1. In6S2Se3Te, nanosheet: GGA-PBE ionization potential (IP) 5.93 eV
2. AlAs3Ga2(010) surface (Imm2), slab thickness = 12.1 Å: HSE06@PBE ionization potential (IP) 5.47 eV
3. Y2GaAlN4 (Cm), (010) surface, 5.2 Å film: HSE06@PBE ionization potential (IP) 4.43 eV
4. CdCl6Ge, nanosheet: r²SCAN ionization potential (IP) 8.05 eV